Simulation summary

Calculations on the 2D heterostructure W0.5Mo0.5S2/MoSSe with r2SCAN+rVV10 yield a binding energy E_b of 17.8 meV/Å², an interfacial distance of 3.50 Å and a dipole-induced potential step at the interface of 0.0389 eV.
Calculations on the 2D heterostructure MoS2/PbI2 with r2SCAN+rVV10 yield a binding energy E_b of 11.8 meV/Å², an interfacial distance of 3.59 Å and a dipole-induced potential step at the interface of 0.0797 eV.
With r2SCAN+rVV10, we obtain for MoTeSe on MoTe2 a binding energy E_b of 17.4 meV/Å², an interfacial distance of 3.68 Å and a dipole-induced potential step at the interface of 0.107 eV.
Calculations on the 2D heterostructure HgI2/BiTeI with r2SCAN+rVV10 yield a binding energy E_b of 8.55 meV/Å², an interfacial distance of 3.69 Å and a dipole-induced potential step at the interface of 0.0109 eV.
Calculations on the 2D heterostructure Mg(OH)2/GaS with r2SCAN+rVV10 yield a binding energy E_b of 12.7 meV/Å², an interfacial distance of 2.46 Å and a dipole-induced potential step at the interface of -0.0898 eV.
Calculations on the 2D heterostructure CH/phosphorene with r2SCAN+rVV10 yield a binding energy E_b of 15.6 meV/Å², an interfacial distance of 2.82 Å and a dipole-induced potential step at the interface of -0.135 eV.
With r2SCAN+rVV10, we obtain for the 2D heterostructure CF/HfNI a binding energy E_b of 14.2 meV/Å² and an interfacial distance of 3.25 Å.
Calculations on HfSe2 on MoS2 with r2SCAN+rVV10 yield a binding energy E_b of 15.7 meV/Å², an interfacial distance of 3.41 Å and a dipole-induced potential step at the interface of 0.00195 eV.
With r2SCAN+rVV10, we obtain for SnS on Bi2Te3 (remark: unreliable, as it has next to no gap) a binding energy E_b of 18.0 meV/Å², an interfacial distance of 3.39 Å and a dipole-induced potential step at the interface of -0.110 eV.
Calculations on the 2D heterostructure W0.25Mo0.75Se2/HfSe2 with r2SCAN+rVV10 yield a binding energy E_b of 15.6 meV/Å², an interfacial distance of 3.49 Å and a dipole-induced potential step at the interface of -0.0502 eV.
With r2SCAN+rVV10, we obtain for the 2D heterostructure GeI2/HfNBr a binding energy E_b of 11.7 meV/Å², an interfacial distance of 3.63 Å and a dipole-induced potential step at the interface of 0.0245 eV.
Calculations on the 2D heterostructure GeSe/HfNI with r2SCAN+rVV10 yield a binding energy E_b of 17.3 meV/Å², an interfacial distance of 3.56 Å and a dipole-induced potential step at the interface of 0.140 eV.